Compound, System, Method, Breaking Al-N bond distance at the TS [angstrom], Magnitude of the imaginary frequency at the transition state in the rigid-slab approximation [cm⁻¹], net adsorbate charge at the transition state from Bader analysis [e], ΔE_ZPE‡ for the forward reaction [eV]
reaction Al(N(CH3)2)(acac)* → Al(acac)* + N(CH3)2* on Al-terminated NiAl(100), acac: acetylacetonate, rev-vdW-DF2, 3.29, 106, -2.50, 0.00